DFT results

At the SevenNet-l3i5 (machine-learned potential) level, neutral antisite gallium on the indium sublattice (next to 1 N) in In3Ga3N4As2 (Cm, #8) (36-site supercell, all Δμ = 0 relative to the elemental phases) shows a formation energy of -0.86 eV.
According to HSE06+D3(BJ), neutral antisite sulfur on the vanadium sublattice (14-fold site) in V2S (P4/nmm, #129) (in the vanadium-rich limit, using a cell of 24 atoms) (remark: doubtful: it includes the strain energy of another functional's geometry) has a formation energy of 2.85 eV.
According to MACE-MPA-0 (machine-learned potential), a neutral Pb vacancy (site 1 of 4) in Pb7STe6 (P-1) (28-atom cell, from the pure elements) has a formation energy of 1.44 eV.
According to r2SCAN+SOC, a neutral native selenium interstitial in La5Pb3Se (P63/mcm, #193) (36-site supercell, all Δμ = 0 relative to the elemental phases) (remark: doubtful: it includes the strain energy of another functional's geometry) has a formation energy of -1.57 eV.
At the r2SCAN+D3(BJ) level, a neutral magnesium vacancy in MgSnO2 (Aem2, #39) (32-site supercell, all Δμ = 0 relative to the elemental phases) shows a formation energy of 4.73 eV.
According to rev-vdW-DF2, a neutral germanium vacancy (site 13 of 13) in ordered Sn0.5Ge6.5C (Cm, #8) (48-site supercell, all Δμ = 0 relative to the elemental phases) (remark: doubtful: it includes the strain energy of another functional's geometry) has a formation energy of -0.34 eV.
At the rVV10 level, a neutral interstitial hydrogen atom in Sc4GaAl3N8 (Cm, #8) (32-site supercell, all Δμ = 0 relative to the elemental phases) (remark: doubtful: it includes the strain energy of another functional's geometry) shows a formation energy of 1.96 eV.
At the PBEsol level, a neutral interstitial lithium atom in CsICl6 (R-3m, #166) (32-site supercell, all Δμ = 0 relative to the elemental phases) (remark: doubtful: the cell's symmetry or starting geometry may have kept it from a lower structure) shows a formation energy of -2.30 eV.
According to r2SCAN, a neutral native sulfur interstitial in Ta2NbIn2S6 (C2, #5) (33-site supercell, all Δμ = 0 relative to the elemental phases) has a formation energy of 0.42 eV.
According to HSE06+D3(BJ), a neutral Zr vacancy (site 3 of 3) in Zr3SeTe5 (P3m1) (36-atom cell, from the pure elements) (remark: doubtful: it includes the strain energy of another functional's geometry) has a formation energy of 6.27 eV.
At the HSE06 level, neutral antisite hafnium on the zirconium sublattice (site 2 of 3) in ordered Hf0.25Zr0.75 (Pmm2, #25) (in the zirconium-rich limit, using a cell of 32 atoms) (remark: doubtful: it includes the strain energy of another functional's geometry) shows a formation energy of -0.01 eV.
At the MACE-MPA-0 (machine-learned potential) level, neutral antisite zinc on the cobalt sublattice in Co2ZnSn4 (R-3m, #166) (28-site supercell, all Δμ = 0 relative to the elemental phases) shows a formation energy of 0.49 eV.
At the HSE06 level, neutral antisite silver on the platinum sublattice (next to 12 Pt) in Pt7Ag (Fm-3m, #225) (in the platinum-rich limit, using a cell of 32 atoms) (remark: doubtful: it includes the strain energy of another functional's geometry) shows a formation energy of 0.46 eV.
According to r2SCAN, a neutral thallium vacancy (site 2 of 2) in Tl2BiAsTe4 (P2/m, #10) (32-site supercell, all Δμ = 0 relative to the elemental phases) (remark: doubtful: the cell's symmetry or starting geometry may have kept it from a lower structure) has a formation energy of 0.97 eV.
According to LDA, a neutral native hafnium interstitial in ordered HfSe0.5Te1.5 (P-3m1, #164) (36-site supercell, all Δμ = 0 relative to the elemental phases) (remark: doubtful: it includes the strain energy of another functional's geometry) has a formation energy of -0.72 eV.
According to HSE06, neutral antisite vanadium on the tungsten sublattice in V3W (Fm-3m, #225) (in the tungsten-rich limit, using a cell of 32 atoms) (remark: doubtful: it includes the strain energy of another functional's geometry) has a formation energy of 0.21 eV.
At the PBEsol level, a neutral native sodium interstitial in RbNaIrF6 (P312, #149) (27-site supercell, all Δμ = 0 relative to the elemental phases) shows a formation energy of -2.85 eV.
At the r2SCAN level, a neutral aluminum vacancy (site 3 of 3) in Y2TiPt3Al4 (P-4m2, #115) (30-site supercell, all Δμ = 0 relative to the elemental phases) shows a formation energy of 0.99 eV.
At the MACE-MPA-0 (machine-learned potential) level, a neutral Se interstitial in CaCu2Sb2O4Se2 (I4/mmm) (44-atom cell, from the pure elements) (remark: doubtful: it includes the strain energy of another functional's geometry) shows a formation energy of 1.69 eV.
According to rVV10, neutral antisite indium on the selenium sublattice (site 4 of 4) in In3Se2S (P3m1, #156) (48-site supercell, all Δμ = 0 relative to the elemental phases) (remark: doubtful) has a formation energy of 2.31 eV.
At the r2SCAN level, neutral antisite calcium on the zinc sublattice in Ca6ZnAl (C2/m, #12) (32-site supercell, all Δμ = 0 relative to the elemental phases) shows a formation energy of 0.65 eV.
At the r2SCAN level, neutral antisite cobalt on the iron sublattice (14-fold site) in Fe3Co4Pt (I4/mmm, #139) (32-site supercell, all Δμ = 0 relative to the elemental phases) shows a formation energy of 0.37 eV.
According to PBEsol, neutral antisite nickel on the iron sublattice in Fe2Pt3Ni3 (Pmmm, #47) (32-site supercell, all Δμ = 0 relative to the elemental phases) has a formation energy of 0.31 eV.
At the MACE-MPA-0 (machine-learned potential) level, neutral antisite hafnium on the nickel sublattice in HfTiNi2Ge4 (P4mm, #99) (32-site supercell, all Δμ = 0 relative to the elemental phases) shows a formation energy of 1.14 eV.